First-principles data

Zr5Ti3N4 (space group #25), neutral H(i) defect, 36-atom host supercell / DFT-LDA / density of states N(E) averaged over approximately E_F ± 0.4 eV 0.535 states/eV per atom
TaMo (space group #129), neutral O(i) defect, 32-atom host supercell / r2SCAN+rVV10 / density of states N(E) averaged over approximately E_F ± 0.4 eV 0.630 states/eV per atom
LiSrBi (space group #129) / PET-OMAD-S (machine-learned potential) / minimum optical phonon frequency ω_min at the Γ point (imaginary modes negative) 55.38 cm-1
Mg3TaPd4 (space group #123), substitutional vanadium on the tantalum site, 1-in-4 replacement / r2SCAN meta-GGA / density of states N(E) averaged over approximately E_F ± 0.4 eV 0.414 states/eV per atom / spin polarization around the Fermi energy 1.45 % / total spin moment m_s of the cell 2.675 μB / largest local spin magnetic moment μ_spin 2.167 μB
MgCd2STe2 (space group #8), Sb(Te) defect (next to 2 Cd and 2 Mg), 1-in-12 replacement / HSE06 hybrid DFT / calculated largest gap near E_F 1.372 eV / calculated E_gap (HOMO-LUMO) 0.000 eV
Hf2S3Se (space group #6), two-dimensional structure, thickness of 3 layers / r2SCAN+D3(BJ) (remark: doubtful: two programs disagree under rVV10) / hole eff. mass (directional harmonic avg.) 0.244 m_0
MgScZr2, (110)-oriented slab, approx. thickness 9 Å, Li instead of the outermost Mg / vdW-DF2 / work function Φ 2.84 eV
Bi2GeO5 (space group Cmc21) / SCAN (remark: doubtful: it includes the strain energy of another functional's geometry) / formation enthalpy -1.48 eV atom⁻¹